According to r2SCAN, Te substituting for Ge at an undissociated screw dislocation in cubic Ge (No. 227) (Burgers vector 1/2⟨110⟩, line along ⟨110⟩, core structure: glide set, reconstructed with a double period, one defect per 16.1 Å of line) has a distance from Te to its nearest atom (at the core, charge 0) of 2.63 Å, a Löwdin charge of Te (at the core, charge 0) of 0.35 e, a distance of its best site from the core's centre (charge 0) of 4.0 Å and an excess Voronoi volume of its best site in the clean core (charge 0) of 2.8 %.
At the PBEsol ΔSCF on r²SCAN+rVV10 geometries level, a B atom (bonded to 3 Cl, and to N of the surface) of intact adsorbed BCl3 on NH₂- and NH-covered beta-phase Si₃N₄(101̄0) (4.5 and 4.5 per nm², respectively) (coverage = 0.76/nm2) (remark: not checked against measurements) shows a core-level B 1s binding-energy shift (relative to B bonded to 3 Cl in gaseous BCl3) of -2.86 eV.